Simulation summary

crystal	space group	case	method	result
trigonal SrScAg2Ga2	P-3m1, #164	-	r²SCAN	mean density of states in a window of roughly ±0.2 eV centred on EF 0.466 states/eV per atom; VRH shear modulus G 35.47 GPa; VRH Young's modulus 89.42 GPa; C11 148.5 GPa; C12 52.77 GPa; C13 22.74 GPa
tetragonal Sc4ZrFe5	P4/mmm, #123	-	HSEsol	mean density of states in a window of roughly ±0.2 eV centred on EF 0.585 states/eV per atom; spin polarization near the Fermi level -19.50 %; highest spin magnetic moment among all atomic sites 3.097 μB
tetragonal Zr4Cr2IrRh	P4/mmm, #123	at the lattice parameters of Nb4Cr2IrRh	PBEsol+DMFT	theoretical energy gap 0.00 eV
CdZn7S7Se	P3m1	-	mTASK	me* 0.28 m0